First-principles data

Calculations on a neutral Pt-on-Al antisite (site 1 of 3) in Sr2Pt3PdAl4 (P-4m2) (30-atom cell) with PBEsol yield a density of states within about 0.4 eV of the Fermi level of 0.471 states/eV per atom. With r2SCAN, we obtain for a neutral Pt vacancy in Pt3In8Ga (Pm-3m) (24-atom cell) a density of states within about 0.4 eV of the Fermi level of 0.337 states/eV per atom.